DFT results

| formula | space group | case | functional | remark | result |
|---|---|---|---|---|---|
| 4H polytype of SiC (P6₃mc) in which phosphorus occupies 1.56% of the carbon sites (7.6×10²⁰ dopants per cm³) | - | periodic supercell, dopant charge state q = 0, h site next to 4 Si, undoped r2SCAN cell parameters, site point group 3m, SOC not included | TASK on r²SCAN geometries | not checked against measurements; another form is close in energy, and other methods may prefer it | band velocity at E$_F$ normalised to the undoped value after correction for band folding by the dopant array 1.01; unfolded spectral weight at the Fermi wave vector k$_F$ 98 %; phosphorus admixture in the band at the Fermi energy 2.2 %; projection of the pristine host band onto the atom the dopant replaces, at the Fermi surface 0.3 % |
| bare molybdenum(110) | - | tricarbonyl(trimethylenemethane)ruthenium adsorbed on a full inhibitor layer of acetic acid (bound by AcOH → C2H3O* + O* + ½ H2; 3.9 per nm²), less one molecule per cell,, supercell area of 1.54 nm² | transition-state theory on rev-vdW-DF2//r²SCAN+rVV10 | not checked against measurements; it binds more strongly between the inhibitors; rates may be too high at low temperature; with estimated vibrations | log10 of the first-order rate constant for molecular desorption in s⁻¹ at 150 °C 12.4 |
| Zn-V co-doped wurtzite AlN with 25% Zn and 12.5% V on the cation sites | - | no applied stress, one SQS realization with cell contents Al$_{30}$Zn$_{12}$V$_6$N$_{48}$ | r²SCAN+rVV10 | - | Bader charge of Al (average) 2.50 e; Bader charge of V (average) 1.99 e; Bader charge of Zn (average) 1.12 e; Bader charge of N (average) -2.09 e |
| Ru_ad on Ru/Si-terminated RuSi(211) (CsCl type) | - | unreconstructed surface | PBEsol + transition-state theory with r²SCAN vibrations | the same calculation in r2SCAN missed its lab check on pure metals' adatoms; its lowest form is Ru on Si's site plus Si adatom; a lower path may exist; uses lower magnetic states in which it wasn't relaxed; this ideal face wouldn't be stable in equilibrium | log10 of the defect diffusivity perpendicular to [01$\bar{1}$] in cm²/s at 300 °C -17.3; base-10 logarithm of the surface mass-transport coefficient δD in cm³ s⁻¹ across [01$\bar{1}$] at 100 °C, stoichiometric material -61.3; base-10 logarithm of the surface mass-transport coefficient δD in cm³ s⁻¹ across [01$\bar{1}$] at 300 °C, stoichiometric material -43.0; base-10 logarithm of the surface mass-transport coefficient δD in cm³ s⁻¹ across [01$\bar{1}$] at 400 °C, stoichiometric material -37.9 |
| the reaction CHCHCHCHC* + O* → CHCCHCHC* + OH* on Ru(10-11) | - | - | harmonic transition-state theory on optB88-vdW//rev-vdW-DF2 | the same calculation in rev-vdW-DF2 missed its lab check on barriers | log10 of the forward rate constant in s⁻¹ at 200 °C, per site at unit coverages -3.6; log10 of the forward rate constant in s⁻¹ at 300 °C, per site at unit coverages -0.6; log10 of the forward rate constant in s⁻¹ at 400 °C, per site at unit coverages 1.5; common logarithm of the rate constant of the back reaction in s⁻¹ per site, at 300 °C and unit coverages 3.1 |
| decomposition of surface-bound SiCl$_3$ to surface-bound SiCl$_2$ and chlorine adatom on Co(0001) | - | - | RPBE//rev-vdW-DF2 | not checked against measurements | energy of reaction with all species adsorbed separately -0.51 eV |
| clean (111) surface of iridium | - | O atom (bonded to Mo, and to Ir of the surface) of intact adsorbed MoO2Cl2, areal coverage of 0.98 per square nanometer | r²SCAN ΔSCF on r²SCAN+rVV10 geometries | not checked against measurements; partly dissociated, with a bond stretched by over 18%; at best metastable, as a reacted form is lower | O 1s core-level shift (CLS) from O bound to Mo in gas-phase MoO$_2$Cl$_2$ after conversion to the vacuum scale by adding the adsorbate-free surface's work function -3.20 eV; O 1s CLS in the initial-state approximation, relative to O bonded to Mo in gas-phase MoO$_2$Cl$_2$, after addition of the adsorbate-free slab's work function -0.11 eV; screening term in ΔE$_B$(O 1s) relative to Mo-bound O in MoO$_2$Cl$_2$(g), with the adsorbate-free work function φ added to the Fermi-referenced E$_B$ -3.09 eV |
| 4H-carborundum | - | interstitial Ni, 4H polytype, charge +2, spin 1, about C3v symmetry, nucleus: Si with 4 C at 1.87 to 1.91 Å, 3.97 Å from the atom with the most spin, mean of 3 alike | PBEsol on HSE06 geometries | - | integrated spin magnetization in the atom's Voronoi volume 0.027 electrons |
| an adlayer of atomic Cl on Si/Ti-terminated C54-TiSi2(131) (axes a < b < c) | - | 1.11 nm² cell | harmonic free energies on RPBE//rev-vdW-DF2 | not checked against measurements; rough, and ignores reactions | steady coverage at thermodynamic equilibrium under 10 Pa Cl$_2$ at 200 °C 9.0 per nm² |
| bare monoclinic HfO$_2$($\bar{1}$11) substrate | - | ordered monolayer of the carboxylic acid C13H23F3O2 (R-COOH → RCOO* + H*, R = 12,12,12-trifluorododecyl, H* on a surface anion) | BEEF-vdW on rev-vdW-DF2 geometries | not checked against measurements; a small difference, which magnifies errors | reaction energy per additional molecule as coverage goes from 2.29 to 4.58 nm⁻² (negative if favourable) -1.1 eV |
| V_O near the a-Al$_2$O$_3$/a-InGaZnO$_4$ interface | - | 1.6 Å into the amorphous InGaZnO4 from interface 2, total charge 0, reaction: the O vacancy + H2 → 2 H on its cations | DFT-r2SCAN | one path at one site in one model; only H's modes are counted; not checked against measurements | vibrational zero-point term in the forward activation barrier for ¹H -0.119 eV; zero-point correction to the forward migration or reaction barrier for ²H -0.085 eV; ΔZPE of the reverse barrier with hydrogen -0.074 eV; ZPVE correction to the reverse reaction barrier with D -0.052 eV; change in reaction energy due to zero-point energy, for hydrogen -0.046 eV; ZPE(final state) − ZPE(initial state), D isotope -0.032 eV |
| amorphous indium gallium zinc oxide with an atomic ratio of In:Ga:Zn = 3:1:1 | - | O atom (bonded to 2 In and 1 Ga at 1.88 to 2.28 Å), quenched, defect-free, sample ID 2 | LAK on r²SCAN geometries | such values missed their lab check; a learned potential made the glass | electric quadrupole coupling constant C_Q of the O-17 nucleus 3.45 MHz |
| α-cristobalite SiO$_2$(101) with single silanols (one OH per surface Si) at 4.9 per nm² | - | reaction O-H* + HfCp2Me2 → O-Hf(C5H5)2Me* + CH4 (first ligand exchange), surface supercell of 1.63 nm² | transition-state theory on r²SCAN+rVV10 | this method missed its lab check on barriers | log10 k$_{ads}$→TS (k in s⁻¹) at 100 °C 7.9; log10 k$_{ads}$→TS (k in s⁻¹) at 200 °C 8.7; log10 k$_{ads}$→TS (k in s⁻¹) at 300 °C 9.2; log10 k$_{ads}$→TS (k in s⁻¹) at 400 °C 9.6 |
| fourth transition state in the aqueous cleavage of the Si-N bond of Si(NH2)2(OH)-NHSiH3 (a cluster model of silicon nitride) by HF with acetic acid | - | 3 further explicit waters, etchant at 1 mol/L, its parts already together, associative path; at this point: 2 H transfers | ωB97M-V/SMD//B3LYP-D4 | - | Si-N WBO (bond to leaving group) 0.59; q$_{IAO}$(central Si) 1.79 e; intrinsic atomic orbital (IAO) charge of the departing nitrogen -1.07 e |
| gaseous SnMe3(OAc) | - | name: (acetato)trimethyltin | ωB97M-V without VV10//ωB97X-D3(BJ) | not checked against measurements | isotropic static electronic polarizability 16.0 Å3 |
| bare tungsten(110) | - | dichlorobis(cyclopentadienyl)hafnium adsorbed on a full inhibitor layer of (dimethylamino)trimethylsilane (bound by SiMe3(NMe2) → SiC5H14N* + ½ H2; 2.0 per nm²), less one molecule per cell,, supercell area of 1.48 nm² | rev-vdW-DF2//r²SCAN+rVV10 | not checked against measurements | non-dissociative adsorption energy (negative if bound) -1.59 eV |
| clean NiAl(110) surface | - | etch step NF3(g) → F (on 1 Al) + 2 F (each on 2 Al) + N (on 2 Al and 2 Ni) (NF3 breaking its N-F bond), cell area 0.92 nm² | rev-vdW-DF2//r²SCAN+rVV10 | not checked against measurements | adsorption energy before reaction (negative if bound) -0.11 eV; product energy with respect to the separated reactants -9.72 eV |
| water interstitial (H2O or 2 OH) in a-InGaZnO$_4$ (quench rate 3 K ps⁻¹) | - | at a site beside a void where it rests at charge 0 as two hydroxyls, with O bonded to Ga at 1.92 Å, Zn at 1.96 Å, and O bonded to Ga at 1.92 Å, Zn at 2.06 Å, In at 2.28 Å | DD-PBE0 | a learned potential made the glass; not checked against measurements, and a related check on crystals missed; one site in one model | energy of two hydroxyls relative to the intact molecule -0.92 eV |
| diamond cubic elemental silicon | - | substitutional Ag dopant, total magnetic moment 2 μB for q = +1 and 1 μB for q = 0 | DFT-HSE06 | the spin is unsure; such values missed their lab check | PL FWHM (0 K, electron capture, initial charge +1) 0.09 eV |
| Si dangling bond with two Si and one O back bonds near the interface of Si(001) with a HfO$_2$/SiO$_2$ stack | - | 0.6 Å into the Si from interface 1, the upper (001) face of Si against SiO2, total charge 0, reaction: Si• + NH3 → Si-NH2 + H | r²SCAN+rVV10 | one path at one site in one model; the bonds that change differ from those named; the released atom ends up bonded, not free; may include a change elsewhere in the stack; the products have a lower arrangement; not checked against measurements | E$_{FS}$ − E(DB⁰) − E(NH$_3$, gas) -0.71 eV |
| Al2Y | Fd-3m | stoichiometric crystal | PBEsol + transition-state theory with r²SCAN vibrations | the same calculation in r2SCAN missed its lab check on diffusion in compounds; a lower path may exist | Arrhenius activation energy of the Y net-transport diffusion coefficient (not the tracer one) at 300 °C 2.57 eV; log10 of the mass-transport (non-tracer) diffusion coefficient of Y in cm²/s at 100 °C -36.8; log10 of the mass-transport (non-tracer) diffusion coefficient of Y in cm²/s at 300 °C -24.7; log10 of the mass-transport (non-tracer) diffusion coefficient of Y in cm²/s at 400 °C -21.3 |
| gaseous Ta(SH)⁺ | - | quartet, cation of: (sulfanyl)tantalum | ωB97X-D3(BJ) | - | Hirshfeld atomic charge of Ta 0.88 e; sum of Hirshfeld atomic charges over the SH fragment 0.12 e; Hirshfeld spin on Ta 2.94; Hirshfeld spin population on the sulfanyl ligand 0.06 |
| amorphous indium gallium zinc oxide with an atomic ratio of In:Ga:Zn = 1:3:6 | - | In atom (bonded to 5 O; 3.87 Å from the defect) at an O vacancy (charge 0; the missing O was bonded to 1 Ga and 3 Zn; nearest metals Zn at 1.5 Å, Ga at 1.5 Å, Zn at 2.0 Å, Zn at 2.3 Å and Zn at 3.4 Å) | DFT-r2SCAN | such values missed their lab check, which had only other elements; a learned potential made the glass | C_Q (e²qQ/h) of ¹¹⁵In 173 MHz; electric field gradient asymmetry parameter 0.84 |
| single gas-phase pair of neutral B and Hg atoms | - | lowest-energy state found, with respect to the isolated atoms | scalar-relativistic MP2 | not checked against measurements | potential energy of interaction with the atoms 1.1 Å apart 32.25 eV; potential energy of interaction with the atoms 1.2 Å apart 20.58 eV; potential energy of interaction with the atoms 1.3 Å apart 13.08 eV; potential energy of interaction with the atoms 1.4 Å apart 8.282 eV; potential energy of interaction with the atoms 1.5 Å apart 5.036 eV; potential energy of interaction with the atoms 1.6 Å apart 2.937 eV |